Within LDA on PBEsol geometries, randomly placed Mo vacancies in MoSi2 [I4/mmm] (3.2 per 100 lattice sites, or 10% of the Mo sites) is found to have a density of states at the Fermi level of 0.089 states/(eV atom).
A random distribution of B on the Si sublattice of TiSi2 [#70] (11.9 defects per 100 lattice sites, i.e. 18% of the Si sublattice) was studied in DFT (PBEsol), where its density of states at the Fermi level equals 0.44 states/(eV atom).
A random distribution of Si on the Mo sublattice of Mo3Si [#223] (12.0 defects per 100 lattice sites, i.e. 16% of the Mo sublattice) was studied in DFT (PBEsol), where its density of states at the Fermi level equals 0.53 states/(eV atom).
Within DFT (PBEsol), randomly placed Zr vacancies in ZrN [Fm-3m] (5.8 per 100 lattice sites, or 12% of the Zr sites) is found to have a density of states at the Fermi level of 0.24 states/(eV atom).